Computed values

DFT (LDA) gives NaHf2N3 (P-3m1) (remark: doubtful) a hole effective mass (harmonic mean over directions) of 0.451 mₑ.

r²SCAN+D3(BJ) gives C₁₄H₈Fe₂N₆O₄S₄ (P-1) (6 GPa) (remark: doubtful) a hole effective mass (harmonic mean over directions) of 1.754 mₑ.

DFT (r2SCAN) predicts that YBiO4 (I41/amd) (-1.6% biaxial strain in the (001) plane) (remark: doubtful) has a hole effective mass (harmonic mean over directions) of 0.807 mₑ.

EV93 predicts that NaBSe2 (I-42d) has a hole effective mass (harmonic mean over directions) of 0.434 mₑ.

DFT (LDA) gives Ba₃ZnAs₂O (P4/mmm) (1 GPa) a hole effective mass (harmonic mean over directions) of 0.247 mₑ.

DFT (r2SCAN) predicts that BeCN₂ (I-42d) (under biaxial strain of -0.75% in the (001) plane) has a hole effective mass (harmonic mean over directions) of 1.708 mₑ, an energy relative to the unstrained structure of 0.620 meV per atom and a mean biaxial stress (tension positive) of -0.978 GPa.

hybrid DFT (HSE06) predicts that FeSbO₄ (I4₁md) (remark: doubtful) has a hole effective mass (harmonic mean over directions) of 1.126 mₑ.

MVS gives C₁₀H₁₄O₄Pt (P-1) (3 GPa) a hole effective mass (harmonic mean over directions) of 1.549 mₑ.

DFT (r2SCAN) gives Ca₃La₃As₂PS₃ (Cm) (at the lattice parameters of Ca₃Y₃As₂PS₃) a hole effective mass (harmonic mean over directions) of 0.579 mₑ.

PBEsol+D3(BJ) predicts that rock-salt NaF (Fm-3m) (+1.6% biaxial (001) strain at constant perpendicular cell length) has a hole effective mass (harmonic mean over directions) of 2.312 mₑ, an energy relative to the unstrained structure of 2.170 meV per atom and a mean biaxial stress (tension positive) of 2.137 GPa.

DFT (LDA) gives C₄O₂S₄ (P2₁/c) (0.5 GPa) a hole effective mass (harmonic mean over directions) of 3.595 mₑ.

MS0 predicts that ZnSnSSe (P6₃mc) has a hole effective mass (harmonic mean over directions) of 0.619 mₑ and a median optical transition energy of 4.534 eV.

rVV10 predicts that C₇H₆N₄Se₃ (P-1) (remark: doubtful) has a hole effective mass (harmonic mean over directions) of 4.354 mₑ.

rev-vdW-DF2 gives SO₂ (Aea2) (1.5 GPa) a hole effective mass (harmonic mean over directions) of 1.704 mₑ.

r²SCAN+D3(BJ) gives As₂S₃ (P-1) (+1.5% uniaxial deformation along [010]) a hole effective mass (harmonic mean over directions) of 1.423 mₑ, an energy relative to the unstrained structure of 0.280 meV per atom and a σ (uniaxial, tension positive) of 0.320 GPa.

r²SCAN+D3(BJ) gives C₂H₁₂In₂N₂ (P2₁/c) (remark: doubtful) a hole effective mass (harmonic mean over directions) of 2.096 mₑ.

hybrid DFT (HSE06) predicts that MgNa2SnSe4 (I-4) (on the lattice of MgAg2SnSe4) (remark: doubtful) has a hole effective mass (harmonic mean over directions) of 0.683 mₑ.

DFT (r2SCAN) predicts that BaSc₂B₂O₇ (Cmcm) has a hole effective mass (harmonic mean over directions) of 2.392 mₑ.

vdW-DF-cx predicts that Pb₃CdS₂Se₂ (R3m) (under biaxial strain of -1.5% in the (11-20) plane) has a hole effective mass (harmonic mean over directions) of 0.245 mₑ, an energy relative to the unstrained structure of 3.413 meV per atom and a mean biaxial stress (tension positive) of -1.433 GPa.

TASK gives LiLuO₂ (I4₁/amd) (under biaxial strain of +1.5% in the (110) plane) a hole effective mass (harmonic mean over directions) of 1.077 mₑ.

DFT-PBEsol predicts that LiTaS₃ (Pnma) (remark: doubtful: the gap is so narrow that the bands may be inverted) has a hole effective mass (harmonic mean over directions) of 0.600 mₑ.

r²SCAN+SOC gives Ti₂RuNiBi₂ (I-42d) a hole effective mass (harmonic mean over directions) of 0.704 mₑ.

DFT (r2SCAN) gives Hf3Si5C8 (P3m1) (remark: doubtful) a hole effective mass (harmonic mean over directions) of 1.036 mₑ.

DFT-PBEsol gives CsCu₂P (I4₁/amd) (0.5 GPa) (remark: doubtful) a hole effective mass (harmonic mean over directions) of 0.770 mₑ.

hybrid DFT (HSE06) gives Na2ThSb2 (P-3m1) (+0.75% shear strain between [1-100] and [11-20]) (remark: doubtful) a hole effective mass (harmonic mean over directions) of 0.324 mₑ.

LAK gives AlO (Imm2) (under biaxial strain of -3% in the (010) plane) (remark: doubtful) a hole effective mass (harmonic mean over directions) of 1.292 mₑ.

DFT (r2SCAN) predicts that SnZrO₃ (Amm2) has a hole effective mass (harmonic mean over directions) of 0.575 mₑ and a median optical transition energy of 6.588 eV.

r²SCAN+D3(BJ) gives C₄H₁₂Br₂CuN₂₀ (P4nc) a hole effective mass (harmonic mean over directions) of 1.142 mₑ, a modulus of rigidity (Hill average) of 5.01 GPa, a VRH Young's modulus of 13.73 GPa, an elastic modulus C11 of 28.24 GPa, an elastic modulus C12 of 22.10 GPa and an elastic modulus C13 of 9.56 GPa.

rev-vdW-DF2 predicts that SrPbHf₂O₆ (P4/mmm) (remark: doubtful) has a hole effective mass (harmonic mean over directions) of 1.518 mₑ.

DFT (r2SCAN) predicts that ZnS (P3m1) (under biaxial strain of +1% in the (10-10) plane) has a hole effective mass (harmonic mean over directions) of 0.474 mₑ, an energy relative to the unstrained structure of 1.492 meV per atom and a mean biaxial stress (tension positive) of 1.381 GPa. As measured, unstrained ZnS (phase not stated) has a hole mass of 0.59 m_e.

DFT-PBEsol gives BaBi2HfO6 (R3) (remark: doubtful) a hole effective mass (harmonic mean over directions) of 1.766 mₑ.

SCAN predicts that brookite TiO2 (Pbca) (+6.75% shear strain between [010] and [001]) has a hole effective mass (harmonic mean over directions) of 1.672 mₑ. When unstrained TiO2 (anatase, I41/amd) is measured, the hole mass is 0.8 m_e (298 K).